First-principles data

When cubic In<sub>4</sub>AsN<sub>3</sub> (P-43m, No. 215) (+1.5% strain applied along the [001] axis) is calculated with CHGNet 0.3.0 (machine-learned potential), the strain energy is 0.314 meV per atom and the tension-positive uniaxial stress is 0.331 GPa. We ran SevenNet-l3i5 (machine-learned potential) on trigonal LiBS<sub>2</sub> (P3m1, No. 156) (-2% strain applied along the [0001] axis) and found that its strain energy is 2.450 meV per atom and its tension-positive uniaxial stress is -2.575 GPa. When trigonal MgGeN<sub>2</sub> (P3m1, No. 156) ((0001) in-plane biaxial strain of -2.25%, no out-of-plane cell relaxation) is calculated with PBE+D3(BJ), the strain energy is 14.30 meV per atom and the mean in-plane stress σ<sub>∥</sub> (positive = tensile) is -8.670 GPa. When monoclinic GeSi<sub>5</sub>N<sub>8</sub> (Pm, No. 6) ((001) in-plane biaxial strain of -0.8%) is calculated with SevenNet-0+D3(BJ) (machine-learned potential), the strain energy is 1.833 meV per atom and the mean in-plane stress σ<sub>∥</sub> (positive = tensile) is -3.425 GPa. We ran PET-OMat-S (machine-learned potential) on hexagonal Ir<sub>6</sub>ReV (P-6m2, No. 187) ((10-10) in-plane biaxial strain of +1.5%, no out-of-plane cell relaxation) and found that its strain energy is 16.36 meV per atom and its mean in-plane stress σ<sub>∥</sub> (positive = tensile) is 11.31 GPa. We ran MACE-MPA-0 (machine-learned potential) on cubic Ti<sub>2</sub>SrBaO<sub>6</sub> (Fm-3m, No. 225) ((001) in-plane biaxial strain of -2.4%) and found that its strain energy is 16.28 meV per atom and its mean in-plane stress σ<sub>∥</sub> (positive = tensile) is -8.979 GPa. When cubic ZrBaO<sub>3</sub> ((001) in-plane biaxial strain of -1.5%) is calculated with AM05, the strain energy is 7.567 meV per atom and the mean in-plane stress σ<sub>∥</sub> (positive = tensile) is -5.747 GPa. When monoclinic NiPdPt<sub>2</sub>Si<sub>4</sub> (Pm, No. 6) ((001) in-plane biaxial strain of +0.75%) is calculated with MACE-MPA-0 (machine-learned potential), the strain energy is 1.126 meV per atom and the mean in-plane stress σ<sub>∥</sub> (positive = tensile) is 1.649 GPa. We ran DFT-PBEsol on Cu2O (Pn-3m) (+0.75% biaxial strain in the (001) plane) and found that its strain energy is 0.175 meV per atom and its mean in-plane stress σ<sub>∥</sub> (positive = tensile) is 0.318 GPa. We ran PET-OMat-S (machine-learned potential) on Ba2MnFeO6 (P4/mmm) (-2.4% uniaxial strain along [100]) and found that its strain energy is 3.834 meV per atom and its tension-positive uniaxial stress is -3.986 GPa. We ran MACE-MPA-0 (machine-learned potential) on stishovite (SiO<sub>2</sub>) (P4<sub>2</sub>/mnm, No. 136) (-2.4% strain applied along the [110] axis) and found that its strain energy is 8.071 meV per atom and its tension-positive uniaxial stress is -13.61 GPa. We ran DFT (r2SCAN) on CuBiOTe (P4/nmm) (-1% biaxial strain in the (001) plane) and found that its strain energy is 1.842 meV per atom and its mean in-plane stress σ<sub>∥</sub> (positive = tensile) is -1.398 GPa. We ran PET-OMat-S (machine-learned potential) on a sheet of Ga4Te2SeS (-1.2% biaxial strain in its plane) and found that its strain energy is 2.441 meV per atom and its mean normal membrane stress (tension positive) is -0.994 N/m. We ran CHGNet 0.3.0 (machine-learned potential) on monoclinic Co<sub>2</sub>GeSi (P2<sub>1</sub>, No. 4) (+3% strain applied along the [100] axis) and found that its strain energy is 1.904 meV per atom and its tension-positive uniaxial stress is 1.597 GPa. We ran GFN1-xTB (tight binding) on rhombohedral SnGeSi<sub>3</sub> (R3m, No. 160) ((0001) in-plane biaxial strain of -1%) and found that its strain energy is 2.064 meV per atom and its mean in-plane stress σ<sub>∥</sub> (positive = tensile) is -1.163 GPa. When monoclinic NiPd<sub>2</sub>PtSi<sub>4</sub> (Pm, No. 6) ((001) in-plane biaxial strain of -0.75%) is calculated with MACE-MPA-0 (machine-learned potential), the strain energy is 1.136 meV per atom and the mean in-plane stress σ<sub>∥</sub> (positive = tensile) is -1.706 GPa. When monoclinic Hg<sub>2</sub>Pb<sub>3</sub>Te<sub>5</sub> (C2/m, No. 12) ((100) in-plane biaxial strain of -2.4%) is calculated with MACE-MPA-0 (machine-learned potential), the strain energy is 6.884 meV per atom and the mean in-plane stress σ<sub>∥</sub> (positive = tensile) is -1.429 GPa. When monoclinic SnCdO<sub>3</sub> (C2/m, No. 12) ((001) in-plane biaxial strain of -3.6%) is calculated with MACE-MPA-0 (machine-learned potential), the strain energy is 14.00 meV per atom and the mean in-plane stress σ<sub>∥</sub> (positive = tensile) is -3.802 GPa. We ran PET-OMAD-S+D3(BJ) (machine-learned potential) on a freestanding sheet of TiZrS<sub>6</sub> (+3% in-plane biaxial strain) and found that its strain energy is 14.39 meV per atom and its mean normal membrane stress (tension positive) is 3.370 N/m. When orthorhombic IrGe (Pnma, No. 62) ((001) in-plane biaxial strain of +1%) is calculated with PET-OMat-S (machine-learned potential), the strain energy is 2.681 meV per atom and the mean in-plane stress σ<sub>∥</sub> (positive = tensile) is 2.652 GPa. We ran CHGNet 0.3.0 (machine-learned potential) on a freestanding sheet of MoHfTe<sub>4</sub> (+0.8% in-plane biaxial strain) and found that its strain energy is 0.500 meV per atom and its mean normal membrane stress (tension positive) is 0.253 N/m. When orthorhombic TiHfSr<sub>2</sub>O<sub>6</sub> (Pmm2, No. 25) (+1% strain applied along the [010] axis) is calculated with SevenNet-l3i5+D3(BJ) (machine-learned potential), the strain energy is 1.058 meV per atom and the tension-positive uniaxial stress is 2.571 GPa. When orthorhombic AlInScN<sub>3</sub> (Imm2, No. 44) (-1.5% [100] uniaxial strain, lateral dimensions fixed) is calculated with PET-OMat-S+D3(BJ) (machine-learned potential), the strain energy is 3.534 meV per atom and the tension-positive uniaxial stress is -7.034 GPa. When PdTe2 (P-3m1) (+1% uniaxial strain along [1-100]) is calculated with MACE-MPA-0 (machine-learned potential), the strain energy is 0.474 meV per atom and the tension-positive uniaxial stress is 0.603 GPa. We ran PET-OMat-S (machine-learned potential) on MgZn3Se2Te2 (P3m1) (+2.4% biaxial strain in the (0001) plane, other dimensions held) and found that its strain energy is 9.837 meV per atom and its mean in-plane stress σ<sub>∥</sub> (positive = tensile) is 2.249 GPa. When cubic Rh<sub>4</sub>PdNiS<sub>8</sub> (F-43m, No. 216) ((001) in-plane biaxial strain of +2.4%) is calculated with PET-OMat-S (machine-learned potential), the strain energy is 7.238 meV per atom and the mean in-plane stress σ<sub>∥</sub> (positive = tensile) is 2.829 GPa. When tetragonal AlCuO<sub>2</sub> (I-42d, No. 122) ((001) in-plane biaxial strain of +2.4%, no out-of-plane cell relaxation) is calculated with rigid-ion Morse (force field), the strain energy is 12.45 meV per atom and the mean in-plane stress σ<sub>∥</sub> (positive = tensile) is 8.346 GPa. When tetragonal Hg<sub>3</sub>CdBr<sub>8</sub> (P-42m, No. 111) ((001) in-plane biaxial strain of -1%) is calculated with PBE+D3(BJ), the strain energy is 0.414 meV per atom and the mean in-plane stress σ<sub>∥</sub> (positive = tensile) is -0.176 GPa. We ran MACE-MPA-0 (machine-learned potential) on Bi2RuFeO6 (R3) (+3% biaxial strain in the (0001) plane) (remark: doubtful: the reference from which the result counts may be unsound) and found that its strain energy is 5.539 meV per atom. When orthorhombic WHfO<sub>5</sub> (Pmn2<sub>1</sub>, No. 31) (-1.5% strain applied along the [001] axis) is calculated with DFT (r2SCAN), the strain energy is 2.240 meV per atom and the tension-positive uniaxial stress is -3.256 GPa. We ran DFT (r2SCAN) on zincblende GaAs ((001) in-plane biaxial strain of -3%) and found that its strain energy is 16.94 meV per atom and its mean in-plane stress σ<sub>∥</sub> (positive = tensile) is -4.194 GPa. When rhombohedral Pb<sub>4</sub>S<sub>2</sub>SeTe (R3m, No. 160) ((0001) in-plane biaxial strain of -2%) is calculated with MACE-MPA-0 (machine-learned potential), the strain energy is 4.517 meV per atom and the mean in-plane stress σ<sub>∥</sub> (positive = tensile) is -1.211 GPa.